Calculated properties

According to r²SCAN, Ba2Y2O5 (space group C2/m) (at 600 K) has a median MFP of heat-carrying phonons of 18 nm, a median group velocity of heat-carrying phonons of 2.8 km s⁻¹ and a median lifetime of the phonons responsible for heat conduction of 5.7 ps. At the r2SCAN+rVV10 level, Tl3AsSe3 (space group R3m) shows a maximum phonon frequency of 248 cm⁻¹, a highest zone-centre LO frequency of 246 cm⁻¹, a mean vibrational frequency of 90 cm⁻¹, a TD derived from the average phonon frequency of 172 K, a widest phononic band gap of 91 cm⁻¹ and a phonon zero-point energy EZP of 16.7 meV atom⁻¹. According to r2SCAN+rVV10, InSe (space group C2/m) (at 300 K) has a phonon frequency below which 50% of the heat is carried for a grain size of 100 nm of 42 cm⁻¹ and a phonon frequency below which 90% of the heat is carried for a grain size of 100 nm of 90 cm⁻¹. According to r²SCAN, MgZnZrO4 (space group Imma) (at 300 K) has a κL along a in a single 100 nm grain of 5.5 W/mK, an intragrain lattice thermal conductivity along b for a grain size of 100 nm of 7.1 W/mK and an intragrain lattice thermal conductivity along c for a grain size of 100 nm of 4.6 W/mK. At the r2SCAN+U level, α-sodium ferrite (at 300 K) shows a cubic-to-harmonic force ratio in percent at classical thermal displacements of 17, a four-phonon percentage of the total scattering rate of heat-carrying phonons of 7 and a percentage of κ_lat carried by phonon coherences of 2. At the r2SCAN + spin-orbit coupling level, CB electrons in Zn5In2S8 (space group I-4m2) shows a maximum S²σ/τ at 300 K of 1.8 ×10¹⁰ W/(m K² s), a maximum S²σ/τ at 600 K of 4.9 ×10¹⁰ W/(m K² s) and a maximum S²σ/τ at 900 K of 10 ×10¹⁰ W/(m K² s). At the r²SCAN level, LaAlTeO6 (space group P-31c) (at 300 K) shows a κL of 7.7 W/mK, a phonon thermal conductivity of the isotopically pure crystal of 7.8 W/mK, a κL at 100 nm grain size of 5.4 W/mK, a phonon thermal diffusivity of 3.3 mm²/s, a CV of 2.31 MJ/(m³ K) and a heat-capacity-weighted anharmonic linewidth-to-frequency ratio in percent of 1.1. At the r²SCAN level, rutile ruthenium dioxide (remark: may be too low, without LO-TO splitting) shows a maximum phonon frequency of 707 cm⁻¹. At the HSE06 + spin-orbit coupling level, electrons in tetragonal Ruddlesden-Popper Sr3Hf2O7 (space group I4/mmm) shows a Seebeck coefficient at 900 K and a carrier concentration of 1e+18 cm⁻³ of -588 μV/K, a Seebeck coefficient at 900 K and a carrier concentration of 1e+19 cm⁻³ of -390 μV/K, a Seebeck coefficient at 900 K and a carrier concentration of 1e+20 cm⁻³ of -198 μV/K and a Seebeck coefficient at 900 K and a carrier concentration of 1e+21 cm⁻³ of -91 μV/K. At the r²SCAN level, Nb3Te (space group Pm-3n) shows a root-mean-square displacement of Nb along one axis at 0 K of 0.034 Å and a root-mean-square displacement of Te along one axis at 0 K of 0.032 Å. At the r2SCAN+rVV10 level, Cs2SiS3 (space group C2/m) shows a dNN(Si–S) of 2.07 Å and a dNN(Cs–S) of 3.44 Å. According to r²SCAN, MgAuO2 (space group Cmmm) has a √⟨u_a²⟩ of O at 298 K of 0.084 Å, a root mean square displacement (RMSD) of O along the crystallographic b axis at 298 K of 0.069 Å and a √⟨u_c²⟩ of O at 298 K of 0.078 Å.